Computed values

crystal & symmetry & method & net magnetization [μB/atom] \\
\hline
MoNiKF$_{6}$ & F-43m & r2SCAN meta-GGA & 0.56 \\